Calculated properties

We ran r2SCAN on the 13 O atoms (those within 4 Å of the defect) at an O vacancy (charge 0; the missing O was bonded to 2 In and 1 Ga; nearest metals In at 1.9 Å, In at 1.9 Å, Ga at 3.0 Å, In at 3.1 Å and Ga at 3.5 Å) in amorphous InGaZnO4 (remark: not checked against measurements; a learned potential made the glass) and found that its average defect-induced change in the initial-state O 1s binding energy of the same atoms is 0.01 eV.
We ran r2SCAN on the 11 O atoms (those within 4 Å of the defect) at interstitial H (charge -1; as H on metal; nearest metals In at 1.8 Å, In at 2.0 Å, Ga at 2.4 Å, In at 2.9 Å and In at 3.5 Å) in amorphous oxide of In and Ga in the atomic ratio 3:1 (remark: not checked against measurements; a learned potential made the glass; usually not the lowest form at this charge; includes a lasting rearrangement of the glass; without the cell's charged background, about 0.2 eV higher per unit of positive charge) and found that its average defect-induced change in the initial-state O 1s binding energy of the same atoms is -0.05 eV.
When the 22 O atoms (those within 4 Å of the defect) at an O vacancy holding one H (charge -1; as H on metal; the missing O was bonded to 1 In, 2 Ga and 1 Zn; nearest metals Ga at 1.8 Å, In at 2.0 Å, In at 2.2 Å, Zn at 2.5 Å and In at 3.2 Å) in In-Ga-Zn oxide (amorphous, 1:2:1 metal atomic ratio) is calculated with r2SCAN (remark: not checked against measurements; a learned potential made the glass; the structure isn't a minimum in HSE06; metals trap two of the electrons, and in HSE06 such forms are almost never as stable as charge +1; without the cell's charged background, about 0.2 eV higher per unit of positive charge), the average defect-induced change in the initial-state O 1s binding energy of the same atoms is -0.16 eV.
We ran r2SCAN on the 91 O atoms in amorphous In-Ga-Zn oxide (In:Ga:Zn = 2:1:2) (defect-free, quenched sample 3) (remark: not checked against measurements; a learned potential made the glass) and found that its mean initial-state O 1s BE of the 4 atoms with a first shell of 1 In, 1 Ga and 1 Zn minus that of all O atoms is -0.30 eV, its mean initial-state O 1s BE of the 6 atoms with a first shell of 1 In, 1 Ga and 2 Zn minus that of all O atoms is 0.06 eV and its initial-state O 1s core-electron binding energy (CEBE) relative to the mean of all O atoms, averaged across the 8 with bonds to 1 In and 3 Zn is -0.03 eV.